Calculated properties

At the r²SCAN level, orthorhombic CrP [Pnma, no. 62] shows a one-dimensional rms displacement of Cr atoms at 298 K of 0.063 Å and a one-dimensional rms displacement of P atoms at 298 K of 0.067 Å.